Computed values

Compound, System, Theory, Remark, Shortest edge of the pseudocubic cell [Å], Middle edge of the pseudocubic cell [Å], Longest edge of the pseudocubic cell [Å]
monoclinic (P21/c) Hf0.5Zr0.5O2 with Al on 9.38% of the cation sites and V on 9.38% of the cation sites, "stress-free, one quasi-random Hf13Zr13Al3V3O64 cell", PBEsol, not checked against measurements, 5.070, 5.073, 5.323
"(Al,Nb)-codoped HfO2 in the non-polar Pbcn phase, with Al on 6.25% and Nb on 6.25% of cation sites", "epitaxially strained to the (001) plane of the polar phase at -2% biaxial strain, in its own lowest-energy orientation, single Hf28Al2Nb2O64 SQS", LDA, not checked against measurements, 4.842, 5.075, 5.610
antipolar Pbca-Hf0.5Zr0.5O2 with 6.25% of the host cations replaced by lanthanum and 6.25% by tantalum, "epitaxially strained to the (001) plane of the polar phase at -2% biaxial strain, in its own lowest-energy orientation, single Hf14Zr14La2Ta2O64 SQS", r²SCAN+rVV10, not checked against measurements, 4.977, 5.167, 5.264
"Hf0.5Zr0.5O2 in the monoclinic P21/c phase, La substituting on 3.12% of cation sites and H on 1.56% of anion sites", "zero external stress, random alloy modelled by one Zr16Hf15LaO63H SQS", PBEsol, not checked against measurements, 5.131, 5.205, 5.293
polar orthorhombic (Pca21) Hf0.5Zr0.5O2 with N on 3.12% of the anion sites and compensating vacancies on 1.56% of the O sites, "clamped to the polar phase's (111) plane at +2% biaxial strain, in its own lowest orientation, one quasi-random Hf16Zr16O61N2 cell", LDA, not checked against measurements, 5.041, 5.060, 5.246
"monoclinic Hf0.5Zr0.5O2:Se (P21/c, Se on 1.56% of anion sites)", "zero external stress, random alloy modelled by one Hf16Zr16O63Se SQS", PBEsol, not checked against measurements, 5.123, 5.235, 5.255
antipolar orthorhombic (Pbca) Hf0.5Zr0.5O2 with Ba on 3.12% of the cation sites and Ta on 6.25% of the cation sites, "stress-free, one quasi-random Zr15Hf14Ta2BaO64 cell", r²SCAN, not checked against measurements, 5.042, 5.100, 5.265
antipolar Pbca-ZrO2 with 6.25% of the host cations replaced by germanium and 6.25% by cerium, "zero external stress, random alloy modelled by one Zr28Ge2Ce2O64 SQS", LDA, not checked against measurements, 5.005, 5.042, 5.200